According to DFT-PBEsol, Ag₂In (P6₃/mmc, No. 194) has a formation enthalpy of 0.0 eV/atom. At the SevenNet-0 (machine-learned potential) level, HgZn3O4 (P3m1) shows a formation enthalpy of -1.1 eV/atom.